AuCoF6, 2D form by LDA+U -> VBM depth below vacuum 8.6 eV
CdHg4SeTe4 (Imm2), (010) facet, 9.1 Å film by DFT (LDA) -> VBM depth below vacuum 5.2 eV
BaSrNCl (R3m), (11-20) surface, 11.8 Å film by DFT-HSE06 -> VBM depth below vacuum 2.8 eV
Zn5S2SeTe2 (Cm), (010) facet, 4.0 Å film by DFT-PBEsol -> VBM depth below vacuum 5.7 eV
rock-salt KBr (Fm-3m), (001) surface, 13.1 Å film by mTASK -> VBM depth below vacuum 6.3 eV; vs experiment: KBr (Fm-3m): ionisation energy 8.37 eV (photoelectric threshold)
Bi2Sb2Se3Te3, sheet by DFT-PBEsol -> VBM depth below vacuum 5.3 eV
Ag2TeO3 (P21/c), (001) surface, 10.8 Å film by DFT-r2SCAN -> VBM depth below vacuum 5.0 eV
In3Ga2P4Sb (Cm), (010) surface, 4.1 Å film by DFT-PBEsol -> VBM depth below vacuum 5.3 eV